Q: What does HSE give for an As dangling bond (backed by one Al, one Ga and one In) with O in place of the As near the interface of Al2O3 on As-terminated In0.5Ga0.5As(001) (0.8 Å into the In0.5Ga0.5As from interface 2, the lower As-terminated (001) face of In0.5Ga0.5As against Al2O3) (remark: one site in one model; the defect moves or rebonds away from this site; not checked against measurements)?
A: The passivation reaction energy (negative if exothermic) exchanging atoms with O2 molecules and grey As (Fermi level at mid-gap of In0.5Ga0.5As) is -2.08 eV.